crystal & case & method & remark & zinc-67 quadrupolar coupling C_Q [MHz] \\
\hline
a-InGaZnO4 (cooling rate 270 K/ps) & Zn atom (bonded to 4 O; 3.39 Å from the defect) at an O vacancy (charge +2; the missing O was bonded to 1 In, 1 Ga and 1 Zn; nearest metals Zn at 2.0 Å, In at 2.3 Å, Ga at 2.5 Å, Zn at 3.1 Å and In at 3.3 Å) & HSE06 on r2SCAN geometries & such values missed their lab check; a learned potential made the glass; the sign means little, as η is near 1 & -35.4 \\